formula & theory & shortest distance to an Mg atom at the transition state of the lowest-barrier hop [Å] & height h at the TS of the most favorable hop, above the top atom of the clean surface [Å] & absolute value of the Hirshfeld-projected spin moment on the adatom, easiest-hop TS [Bohr magnetons] \\
\hline
individual Ta atom on the (0001) surface of Mg & r2SCAN+rVV10 & 2.67 & 1.78 & 3.26 \\